Calculated properties

r2SCAN+rVV10 run on amorphous SiO2 with 4.1 Si-CH3 groups/nm², surface O atom (bonded to 2 Si; 2.8 Å below the adsorbate-free surface's top heavy atom) beside reacted RuO4 (turned into CH3O4Ru (with CH3 from the slab, on Si)), adsorbate coverage of 0.69 per nm² (remark: one small patch, and a learned potential made the glass; other products may be lower) finished: bond length d(O-Si) = 1.61 Å